Crystal; Symmetry; System; Theory; Result
trigonal ordered HfS1.5Se0.5; P3m1; -; r2SCAN+D3(BJ); "lattice constant a 3.651 Å; lattice constant c 11.90 Å"
BiSeBr; P3m1; sheet, 1 layer; HSE06+D3; cleavage energy 0.18 J/m2
orthorhombic MnFe4Ni; Amm2; (010) facet, 7.1 Å thin film; PBEsol; work function 4.12 eV
Mg2Pt; I4/mcm; (101) surface, 6.3 Å film; HSE06; work function 3.90 eV